First-principles data

Calculations on In5PAs4 (space group I-4) with DFT-PBEsol yield a heat of formation of -0.20 eV per atom.

With DFT (r2SCAN), we obtain for Rb2SrSnPbSe4 (space group Cm) a volume of 34.3 A^3/atom.

Calculations on SnZnCu<sub>2</sub>Se<sub>3</sub>S (space group Cm) (on the lattice of Cu2CdSnSe3S) with DFT (r2SCAN) yield a lowest zone-center optical phonon frequency (negative if imaginary) of 64.78 1/cm.

Calculations on NbHfZrN<sub>3</sub> (space group P3m1) (-1.5% biaxial strain in the (0001) plane) with hybrid DFT (HSE06) (remark: without LO-TO splitting) yield a maximum zone-center phonon frequency (no LO-TO splitting) of 564 1/cm.

Calculations on V<sub>2</sub>HfS<sub>2</sub>Se<sub>4</sub> (space group P3m1) with rVV10 yield a heat of formation of -0.94 eV per atom.

Calculations on LuCaNaH<sub>6</sub> (space group P-6) with DFT (r2SCAN) yield a lowest zone-center optical phonon frequency (negative if imaginary) of 44.44 1/cm.

Calculations on IrMoTi₂ (space group Fm3̄m) with hybrid DFT (HSE06) yield a density of states within about 0.2 eV of the Fermi energy of 0.730 states/eV per atom and an average electron speed at the Fermi level of 4.521 10⁵ m/s.

With DFT-PBEsol, we obtain for Ag2MgSnS3Se (space group Cm) a lowest zone-center optical phonon frequency (negative if imaginary) of 37.82 1/cm.